First-principles data

crystal  space group  functional  bulk modulus [GPa]
ordered Ta$_{0.5}$Nb$_{0.5}$As$_{0.5}$P$_{0.5}$  Imm2, no. 44  PET-OMat-S (machine-learned potential)  181
InGaTe2  P-6m2  r²SCAN+D3(BJ)  22
In$_2$N$_3$Sc  Cmc2$_1$, no. 36  MACE-MPA-0 (machine-learned potential)  113
Bi$_3$Mg$_2$O$_{12}$Sb  Cmm2, no. 35  SevenNet-l3i5 (machine-learned potential)  121
CoFe$_2$Pd  P4/mmm, no. 123  EAM (force field)  160
Mg3SnSe4  Pm-3m  WC  62
ordered InSe$_{0.75}$S$_{0.25}$  Pm$\bar{3}$m, no. 221  PBEsol  60
GeMgN$_2$  P3m1, no. 156  PBEsol+D3  132
NiPt$_3$S$_4$  Pmmm, no. 47  PBE  121
half-Heusler NiSiTi  -  MACE-MPA-0 (machine-learned potential)  142
CCo$_2$Ir$_2$  P4/mmm, no. 123  PET-OMat-S (machine-learned potential)  234
HgTe$_3$Zn$_2$  P3m1, no. 156  PBEsol  47
AuCuSn$_2$  P$\bar{3}$m1, no. 164  PBEsol  93
ZnCdIn4O8  F-43m  PBEsol  144
Cr3Si-type Nb$_3$Sb  -  r²SCAN  180
Hf$_4$N$_5$Sc  I4/m, no. 87  MACE-MPA-0 (machine-learned potential)  271